First-principles data

Within LAK on r²SCAN geometries, an O atom (bonded to 2 Ga and 1 Zn; 2.84 Å from the defect) at interstitial H (charge -1; as H on metal; nearest metals Ga at 1.7 Å, Ga at 2.0 Å, Zn at 2.9 Å, Ga at 2.9 Å and Ga at 3.4 Å) in low-density a-InGaZnO4 model with ρ = 5.53 g·cm⁻³ (remark: such values missed their lab check; a learned potential made the glass; usually not the lowest form at this charge; includes a lasting rearrangement of the glass) is found to have a nuclear quadrupole coupling constant C_Q of ¹⁷O of 5.40 MHz.